Calculated properties

1. Ca2Pt2Ga in Immm: r2SCAN Vzz at the Pt nucleus -36.3 ×10²¹ V/m², electric field gradient asymmetry η at the platinum nucleus 0.73
2. monoclinic Eu₂Mg₃H₁₀ in C2/m: r²SCAN+U TC 17 K, magnetic ordering temperature in the mean-field approximation 27 K, paramagnetic Curie temperature θp 25 K, width of the magnon spectrum 3.5 meV, quadratic spin-wave dispersion coefficient 4.5 meV Å², micromagnetic exchange constant 0.15 pJ/m
3. cubic carbon (C) in Fd3̄m, substitutional P dopant neighboring a substitutional P dopant (PC–PC): HSE06 (remark: P_C–P_C(0) is lower with its parts further apart) E_bind (positive if bound) for (P_C-P_C)× from P_C× + P_C× -0.01 eV
4. rhombohedral Hf₂AuP in R3̄m: r2SCAN size of the Au NMR quadrupolar coupling CQ 477 MHz, Au NQR frequency ν_NQR (highest line) 239 MHz
5. V2SiO4 in Fd-3m: r²SCAN with spin–orbit coupling anisotropy constant K 0.076 MJ/m³, E_MCA 0.017 meV per magnetic atom
6. monoclinic SrCaSb₂As₂ in Pm: r²SCAN+rVV10 visible light transmittance of a 10 nm film 36 %
7. monoclinic Rb₅UO₆ in C2/m: r2SCAN nearest-neighbour U–O distance 2.06 Å, nearest-neighbour Rb–O distance 2.78 Å
8. tetragonal RhPt₆Sb in P4/mmm: r²SCAN with spin–orbit coupling mL(Rh) with spins along the c direction 0.044 μB, rhodium orbital moment m_orb for S ∥ a 0.057 μB
9. monoclinic Y₄Al₂O₉ in P2₁/c, hole transport: r²SCAN with spin–orbit coupling (remark: The holes are so heavy that they may hop rather than move in bands, which the calculation assumes) (PF/τ)_max (300 K) 8.6 ×10¹⁰ W/(m K² s), (PF/τ)_max (600 K) 9.1 ×10¹⁰ W/(m K² s), (PF/τ)_max (900 K) 8.6 ×10¹⁰ W/(m K² s)
10. R-3m Bi2GeTe4(0001) on Imma MgB7(001): r²SCAN+rVV10 with HSE06 band edges (remark: this method missed its lab check) CBO (Bi₂GeTe₄ relative to MgB₇) -1.32 eV
11. Li2TiV2O6 in P-1: r²SCAN with spin–orbit coupling anisotropy constant K 0.11 MJ/m³, E_MCA 0.038 meV per magnetic atom
12. Sr4PtAu3 in Pmm2: r2SCAN Vzz at the Pt nucleus 11.8 ×10²¹ V/m², electric field gradient asymmetry η at the platinum nucleus 0.96
13. monoclinic hafnium(IV) oxide, B on the Hf site (BHf), in the growth limit that most favours this defect: r²SCAN with HSE06 band edges E_f(q = +3, EF = E_VBM) 0.87 eV, E_f(q = +2, EF = E_VBM) 1.77 eV, E_f(q = +1, EF = E_VBM) 2.64 eV, E_f(q = 0, EF = E_VBM) 2.89 eV, E_f(q = -1, EF = E_VBM) 4.02 eV
14. α-quartz-type FePO4 in P3121: r²SCAN with spin–orbit coupling mL(Fe) with spins along the c direction 0.014 μB, iron orbital moment m_orb for S ∥ a 0.014 μB
15. pyrochlore lanthanum zirconium oxide, vacancy on the Zr sublattice (VZr): r²SCAN with HSE06 band edges trap level Et − Ev (4+/3+) 0.94 eV, trap depth Ec − Et (4+/3+) 4.67 eV, trap level Et − Ev (3+/1+) 1.28 eV, trap depth Ec − Et (3+/1+) 4.33 eV
16. film of RbCaF₃(110) (Pm3̄m) on Cu₂O(110) (Pn3̄m): r²SCAN+rVV10 interface dipole potential step ΔV 0.15 eV
17. Zr4CS in C2/m: r2SCAN zirconium 4d density of states at the Fermi energy per eV per zirconium atom 0.52, carbon 2p density of states at the Fermi energy per eV per carbon atom 0.075, sulfur 3p density of states at the Fermi energy per eV per sulfur atom 0.048
18. tetragonal SrYAu₂ in P4/mmm: r2SCAN Vzz at the Au nucleus -5.02 ×10²¹ V/m², electric field gradient asymmetry η at the gold nucleus 0.00, size of the Au NMR quadrupolar coupling CQ 66.4 MHz, Au NQR frequency ν_NQR (highest line) 33.2 MHz
19. tetragonal Nd₂Sb in I4/mmm, Mössbauer signal from 121Sb nuclei: r²SCAN+rVV10 electric quadrupole interaction parameter eQV_zz for antimony -0.17 mm/s, Vzz at the Sb nucleus 0.39 ×10²¹ V/m², electric field gradient asymmetry η at the antimony nucleus 0.00
20. tetragonal Ir₂VIn in P4/mmm: r²SCAN with spin–orbit coupling anisotropy constant K 0.11 MJ/m³, E_MCA 0.043 meV per magnetic atom
21. orthorhombic ScPdZn in Cmcm, neutral vacancy on the Sc sublattice (VSc), Sc-rich: r2SCAN (remark: ends as Zn on Sc's site beside a vacancy of Zn) formation energy E_f 2.78 eV
22. orthorhombic Ba₃Ir in Cmmm: r²SCAN+rVV10 Drude plasma energy ħΩ_p 1.99 eV, √⟨v_F²⟩ 3.36 ×10⁵ m/s, λ × ρ0 45.1 ×10⁻¹⁶ Ω m², min. plasma freq. 1.48 eV, max. plasma freq. 2.31 eV, resistivity scaling figure of merit ρλ for the best axis 34.0 ×10⁻¹⁶ Ω m²
23. tetragonal SnGeSe₄ in P4̄2c: r²SCAN+rVV10 one-dimensional r.m.s. amplitude of vibration of tin atoms at 298 K 0.115 Å, one-dimensional r.m.s. amplitude of vibration of germanium atoms at 298 K 0.116 Å, one-dimensional r.m.s. amplitude of vibration of selenium atoms at 298 K 0.136 Å
24. hexagonal Y₂WIr₃ in P6₃/mmc: r2SCAN size of the Ir NMR quadrupolar coupling CQ 277 MHz, Ir NQR frequency ν_NQR (highest line) 147 MHz